Ge5SeS4 (space group C2/m); HSE06 hybrid DFT; calculated direct gap E_g^dir: 0.14 eV
LuBi3O6 (space group R-3); r2SCAN meta-GGA; K_0: 60 GPa
B8 magnesium telluride, (10-12) facet; r2SCAN meta-GGA; surface energy: 0.42 J/m²
WC-type tantalum carbide; r2SCAN meta-GGA; calculated E_gap: 0.00 eV
HoSbO4 (space group P-1), (001) surface; r2SCAN+rVV10 (remark: 4f levels left out); EA (semi-local DFT): 2.83 eV; semilocal ionization energy: 6.12 eV
CaCuF4 (space group I4/mcm); r2SCAN meta-GGA; ΔE_f: -3.06 eV per atom
hexagonal Ti3AlB4 (space group P63/mmc); r2SCAN meta-GGA; G-modulus: 178 GPa; modulus of elasticity: 407 GPa
trigonal Ni4Al3Si (space group P-3m1); r2SCAN meta-GGA; ρ_calc: 5.80 g/cm³; decomposition energy ΔE_d (compound minus competing phases): 67 meV/atom; DOS at E_F: 0.33 per eV per atom
MgTi3N (space group Pm-3m), (111) surface; r2SCAN meta-GGA; vacuum work function: 4.47 eV
Zn7Be24SnTe32 (space group P-43m); r2SCANh; cell volume per atom: 24.4 A^3/atom
Ir3Sb2Te6 (space group R-3), (10-11) surface; r2SCAN meta-GGA; molecular CH4 adsorption energy (DFT, r2SCAN): -0.06 eV
orthorhombic Sr2YAlO5 (space group Imma); HSE06 hybrid DFT; calculated E_gap: 4.39 eV
triclinic ReC12As3N12F32 (space group P1), (10-1) facet; r2SCAN meta-GGA; surface energy: 0.04 J/m²
tetragonal Pt2NiAl (space group P4/mmm), neutral Ni-site vacancy; r2SCAN meta-GGA; change in net magnetic moment per vacancy: -0.53 μ_B
tetragonal YCu4Al8 (space group I4/mmm); r2SCAN meta-GGA; K_0: 114 GPa
monoclinic Rb3BO4 (space group P21/c), (110) facet; r2SCAN meta-GGA; ionization potential (IP): 2.45 eV
rhombohedral Ca2Zr3O8 (space group R-3m); r2SCAN meta-GGA; net magnetization: 0.00 Bohr magnetons per atom
triclinic Ag15Cd8SnGe8BSe31 (space group P1); HSEsol; cell volume per atom: 25.5 A^3/atom
tetragonal CoTaO4 (space group I41md), neutral O-site vacancy; r2SCAN meta-GGA; change in net magnetic moment per vacancy: 0.00 μ_B
tetragonal Fe3B2 (space group P4/mbm), (111) facet; r2SCAN meta-GGA; surface energy: 2.89 J/m²
cubic BaF2 (space group Fm-3m); r2SCAN+rVV10; ρ_calc: 4.97 g/cm³; decomposition energy ΔE_d (compound minus competing phases): -836 meV/atom; cohesive energy per atom: 5.56 eV per atom [expt.: density 4.8 g/cm³, cohesive energy 5.31 eV per atom (heats of formation)]
triclinic Ca6VMo5O24 (space group P-1); r2SCAN+U; ρ_calc: 4.13 g/cm³; decomposition energy ΔE_d (compound minus competing phases): 34 meV/atom
hexagonal CaNi5 (space group P6/mmm), (10-10) facet, slab: large; r2SCAN meta-GGA; r²SCAN ΔE_ads(H): -0.89 eV; r²SCAN ΔE_ads(S): -3.18 eV; r2SCAN adsorption energy of H relative to that of S: 2.29 eV
monoclinic ordered OsGe0.25Si0.75 (space group P21), (101) facet; r2SCAN meta-GGA (remark: may be polar); surface energy: 2.24 J/m²